MEAM (force field) run on Co₄Pd in #166 finished: lowest optical phonon at the zone centre (negative if imaginary) = 88.24 cm⁻¹
SOGGA11 run on TiTaNiAu in #99, copper substitutional on nickel, 1/8 substitution finished: density of states within about 0.4 eV of the Fermi level = 0.542 states/eV per atom